DFT results

TM gives a neutral nickel vacancy (V_{Ni}) in Fe₉Pt₂Ni [P4/mmm, no. 123] (48-atom supercell, referenced to the pure elements) (remark: doubtful: it includes the strain energy of another functional's geometry) a formation enthalpy of 2.20 eV.

GGA-PBEsol gives a neutral lead vacancy (V_{Pb}) (next to 1 S, 2 Se and 3 Te) in Pb₄SSeTe₂ [P2/m, no. 10] (32-atom supercell, referenced to the pure elements) a formation enthalpy of 2.24 eV.